{"formula": "ZB gallium monoarsenide", "case": "Cr at the Ga position (Cr(Ga)), charge -1, spin 2, about Cs symmetry, nucleus: Ga with 4 As at 2.41 to 2.46 Å, 4.07 Å from the atom with the most spin", "xc": "HSE", "remark": "the isotropic part lacks core polarization", "smallest-magnitude principal value of the ⁶⁹Ga hyperfine tensor [MHz]": 31.0, "⁶⁹Ga A-tensor eigenvalue of intermediate magnitude [MHz]": 31.0, "⁶⁹Ga principal hyperfine coupling constant (largest in magnitude) [MHz]": 33.5}
{"formula": "reaction IrF2* + H* → IrF* + HF* on Si-terminated IrSi(011) (axes b < a < c) precovered with 10.2 F per nm²", "case": "A = 1.57 nm²", "xc": "r²SCAN+rVV10//rev-vdW-DF2", "remark": "the same calculation in rev-vdW-DF2 missed its lab check on clean surfaces' barriers; the surface itself rearranges; the layer rearranges into a lower form than its reference; an adsorbed state may be short-lived; the layer has a lower arrangement that the search missed; the search may have missed a lower arrangement of the layer; may include a further rebuilding of the surface; the top lies below the separated reactants or products", "energy barrier measured from the isolated adsorbed reactants [eV]": 0.43}
{"formula": "the first transition state in the aqueous cleavage of the Al-O bond of Al(OH)2(H2O)-OAl(OH)2(H2O) (a cluster model of Al2O3) by oxalic acid", "case": "3 further explicit waters, etchant at 1 mol/L, a path on which the metal first binds the new group; at this point: Al-O forms", "xc": "ωB97M-V/SMD//B3LYP-D4", "Wiberg bond order between the central Al and the leaving O": 0.47, "IAO net charge q(Al) of the central atom [e]": 1.53, "leaving O atom charge (IAO) [e]": -0.88, "Wiberg bond order of the Al–O bond being formed": 0.14}
{"formula": "the reaction Hf(HF)(NH)F2* → Hf(NH)F2* + HF* on Hf/N-terminated HfN(100)", "xc": "r²SCAN+rVV10//rev-vdW-DF2", "remark": "the same calculation in rev-vdW-DF2 missed its lab check; freeing the products takes more than this barrier; no saddle, as the path falls straight to the products; a reactant or product has no intact minimum", "forward barrier on the proposed reaction coordinate, measured from the adsorbed reactant [eV]": 0.10}
{"formula": "Zr-doped wurtzite Al0.75Sc0.25N with Zr on 6.25% of cation sites and charge-compensating vacancies on 2.08% of cation sites", "case": "(0001)-oriented film at +1% epitaxial strain, biaxial, one Al32Sc12Zr3N48 special quasirandom structure, uniform switching through the hexagonal layered (h-BN-type) phase", "xc": "DFT-LDA", "remark": "the same calculation in r2SCAN+rVV10 missed its lab check; real films switch at far lower fields", "Ec (intrinsic, max. path slope, forward) [MV/cm]": 13.1, "intrinsic coercive field for backward switching, from the steepest slope of the energy path [MV/cm]": 12.4}
{"formula": "rhombohedral LaAlO3", "sg": "R-3c", "case": "F on O's site next to Sr on La's site, in its lowest form at each charge", "xc": "HSE", "remark": "rough, as the host's stress is far from linear; depends on the cell's size; not checked against measurements", "relaxation volume at charge +1, Fermi level at the top of the valence band [Å3]": 1.4, "relaxation volume of the defect with charge +1, electron chemical potential at the CBM [Å3]": -0.1}
{"formula": "SiCl(CH3)3(a) → SiCl(CH3)2(a) + CH3(a) on the tungsten (110) surface", "xc": "rev-vdW-DF2", "remark": "not checked against measurements", "reaction energy relative to isolated adsorbed species, without coadsorbate interactions [eV]": -1.29}
{"formula": "cobalt metal (Co)", "sg": "#225", "case": "pair of substitutional titanium (replacing cobalt) and interstitial nitrogen atoms, 108-atom host supercell", "xc": "RPBE on rescaled r²SCAN geometries", "remark": "not checked against measurements; only an order of magnitude, with no vibrational entropy", "base-10 logarithm of the mass-action constant for pair formation at 100 °C (dilute solution, concentrations per host atom)": 5.8, "base-10 logarithm of the mass-action constant for pair formation at 400 °C (dilute solution, concentrations per host atom)": 3.6}
{"formula": "amorphous mixed oxide of indium, gallium and zinc in the atomic proportions 10:1:1", "case": "O atom (bonded to 3 In and 1 Zn; 3.07 Å from the defect) at an O vacancy with one H 2.5 Å away (charge -1; as H on metal; the missing O was bonded to 3 In and 1 Ga; the metals nearest to the vacant site are Ga at 1.6 Å, In at 2.1 Å, In at 2.2 Å, In at 2.4 Å and In at 3.6 Å)", "xc": "r²SCAN", "remark": "such values missed their lab check; a learned potential made the glass; the structure isn't a minimum in HSE06; metals trap two of the electrons, and in HSE06 such forms are almost never as stable as charge +1", "C_Q(¹⁷O) [MHz]": 3.29, "η (EFG)": 0.55}
{"formula": "reaction Rh(Me-amd)(CO)2(g) + AlH3(N(CH3)3)(g) → Rh(s) + AlH2(Me-amd)(g) + N(CH3)3(g) + 2 CO(g) + 1/2 H2(g)", "case": "Me-amd: N,N'-dimethylacetamidinate", "xc": "ωB97M(2) with measured sublimation enthalpies", "remark": "the same calculation in ωB97M-V missed its lab check", "ΔH(298 K) of reaction [eV]": -0.08}
{"formula": "amorphous mixed oxide of indium, gallium and zinc in the atomic proportions 2:3:1", "case": "Ga atom (bonded to 4 O; 2.80 Å from the defect) at interstitial H (charge -1; as H on metal; nearest metals Ga at 1.7 Å, In at 2.2 Å, Ga at 2.8 Å, Zn at 2.9 Å and In at 3.0 Å)", "xc": "HSE06 on r²SCAN geometries", "remark": "such values missed their lab check; a learned potential made the glass; usually not the lowest form at this charge; includes a lasting rearrangement of the glass", "nuclear quadrupole coupling constant C_Q of ⁷¹Ga [MHz]": 13.5}
{"formula": "HfO2", "sg": "Pca21", "case": "N on O's site next to N on O's site, charge +3, spin 1/2, on the O site with 3 Hf at a mean 2.10 Å and the O site with 4 Hf at a mean 2.18 Å, about C1 symmetry, nucleus: O with 3 Hf at 2.02 to 2.10 Å, 2.87 Å from the atom with the most spin", "xc": "r²SCAN on HSE06 geometries", "remark": "the electron may be partly the host's own; the sign means little, as η is near 1", "¹⁷O nuclear quadrupole coupling e²Qq/h [MHz]": 0.97}
{"formula": "borophosphosilicate glass with three B and two P to 14 Si (modelled as Si28B6P4O75)", "case": "reaction B-O + CH3OH → B-OCH3 + H-O of one molecule with one B-O bond, at one 1.35 Å bond picked for a low product, with the attacked B bonded to 3 O, and the leaving O to 1 B and 1 Si at an angle of 155° to the bond", "xc": "PBE0-D3(BJ) on r²SCAN+rVV10 geometries", "remark": "barely checked against measurements; the glass is a bond-switching model; probably about 0.2 eV too low, to judge by coupled cluster on molecules; a higher saddle may lie on the way", "transition-state energy relative to the gas-phase molecule and pristine glass [eV]": 0.87, "barrier to reaction from the molecule's energetically most favourable state beside the bond [eV]": 1.54}
{"formula": "clean GaN(10-10), with one Si atom in the nearest like top site that isn't bonded to the site", "case": "reaction NH3(g) → NH2* + H* (dissociative adsorption; NH2 goes to the Ga atom and H to the N atom) at two bonded surface atoms (bare Ga and bare N), 1.32 nm² cell", "xc": "r²SCAN+rVV10", "remark": "not checked against measurements; the adsorbed state is at another site", "adsorption energy before reaction (negative if bound) [eV]": -1.97}
{"formula": "vanadium trialuminide (VAl3)", "sg": "#139", "case": "D0₂₂-type, tensile strain along [001] with all other stress components relaxed", "xc": "r²SCAN", "remark": "run without spin, though a magnetic state lies lower at the highest stress; past the first instability in r2SCAN", "bond distance r_V–Al (bond with the largest elongation, ε_tensile = 32.5%) [Å]": 3.289}
{"formula": "carbon (C)", "sg": "#227", "case": "S substitutional complexed with an Al substitutional (S(C)–Al(C)), charge +1, atom: C with 3 C at 1.52 to 1.54 Å and 1 S at 1.70 Å, 1.7 Å from the defect", "xc": "PBEsol ΔSCF on r²SCAN geometries", "remark": "such values missed their lab check; one k-point can split like atoms by about 0.3 eV", "C 1s core-electron binding energy shift (ΔCEBE) relative to the pristine lattice [eV]": 1.44}